r2SCAN+U run on CoPbRb2O4 in I-4 finished: formation energy = -1.36 eV per atom
r²SCAN run on MgAg4Zn2Ga2 in C2/m finished: formation energy = -0.03 eV per atom
r²SCAN run on VUB4 in Pbam finished: formation energy = -0.70 eV per atom
r2SCAN+U+rVV10 run on K3CoBr5 in I4/mcm finished: formation energy = -1.55 eV per atom